Compound; Space group; Method; Result
Ca5Sn2As6; Pbam; r2SCAN+rVV10; As 4p-band center vs. VBM (occupied states) -2.27 eV
orthorhombic VCrGe; Pnma, No. 62; DFT-r2SCAN; "Js 0.28 T; spin polarization ratio at the Fermi level -21 %"
orthorhombic Y2AuGe3; Fmmm, No. 69; DFT-r2SCAN; "interband imaginary permittivity ε″ at 0.5 eV 56; interband imaginary permittivity ε″ at 0.75 eV 25; interband imaginary permittivity ε″ at 1 eV 23; interband imaginary permittivity ε″ at 1.25 eV 27; interband imaginary permittivity ε″ at 1.5 eV 29; interband imaginary permittivity ε″ at 2 eV 24"
Rb2MoOF5; I4mm; r2SCAN+U; heat of formation -2.85 eV/atom
tetragonal Mg4PdGa; I422, No. 97; DFT-r2SCAN; "spectral extent of optical hyperbolicity 0.00 eV; average interband contribution to Im(ε) in the 800–2500 nm range 62"
rhombohedral Ba2Pd6GaAs; R-3m, No. 166; DFT-r2SCAN; "lightness (L*) 75; redness (a*) 0.00; CIE b* -1; chroma in the CIE L*a*b* colour space 1"
triclinic C13H28N2O13; P1, No. 1; r2SCAN+rVV10; E(VB) − E(VB−1) 0.14 eV
Y2W2O9; Pbcn; DFT-r2SCAN; "mean atoms-in-molecules (AIM) charge on Y 2.25 e; mean atoms-in-molecules (AIM) charge on W 3.10 e; mean atoms-in-molecules (AIM) charge on O -1.19 e"
Sr2Fe(BO3)2; C2/m; r2SCAN+U; electron effective mass 2.50 mₑ
monoclinic Ni5RhTe12; C2/m, No. 12; r2SCAN+rVV10; worst-axis resistivity scaling figure of merit ρ0 × λ 36.5 ×10⁻¹⁶ Ω m²
monoclinic K2NpTe3; C2/m, No. 12; r2SCAN+rVV10; "Np–Te nearest-neighbor distance 3.08 angstrom; K–Te nearest-neighbor distance 3.35 angstrom"
cubic MgNbOsGa; F-43m, No. 216; r2SCAN with spin–orbit coupling; "VB spin splitting 19 meV; coefficient α of the SOC-induced valence-band spin splitting 0.40 eV Å; magnitude of the conduction-band spin splitting 0.00 meV; spin-splitting coefficient αCB 0.06 eV Å"
monoclinic RbMnP2O7; P21/c, No. 14; r2SCAN+U; "P–O nearest-neighbor distance 1.48 angstrom; Mn–O nearest-neighbor distance 1.91 angstrom; Rb–O nearest-neighbor distance 2.86 angstrom"
triclinic Li5Cr2V3O10; P-1, No. 2; r2SCAN+U; "E_hull 33 meV/atom; crystallographic density Dx 4.24 g/cc"
Ba2ScTeO6; Fm-3m; DFT-r2SCAN; "shear elastic modulus 88.7 GPa; modulus of elasticity 220 GPa; Poisson ratio 0.24; crystallographic density Dx 6.25 g/cc; B 143 GPa; A^U 0.00"
C14H18F6N2O2; P-1; r2SCAN+rVV10 shifted to the HSE06 gap; "energy at which direct absorption first reaches 1 per micrometre 5.69 eV; theoretical onset energy in excess of the band gap Eg 0.06 eV; energy at which direct absorption first reaches 10 per micrometre 5.72 eV; optical absorption coefficient for vertical transitions at a wavelength of 589 nm 0.00 per μm; theoretical maximum power conversion efficiency of a 0.5 μm thick solar cell from direct absorption 0.0 %"